Simulation summary

Compound	System	Theory	Wiberg bond order between rhodium and the coordinated ring nitrogen	Wiberg index for the rhodium–hydroxide bond	Rh–Ow Wiberg bond index (min)	Maximum Rh–OH₂ Wiberg bond index
dication [Rh(CH3N5)(OH)(H2O)4]²⁺ in water	octahedral, singlet, ligand bound by 1 ring N, protonated at ring N; ligand, in any protonation state: 5-aminotetrazolate	ωB97M-V/SMD//B3LYP-D4 with no outer waters	0.48	0.57	0.26	0.35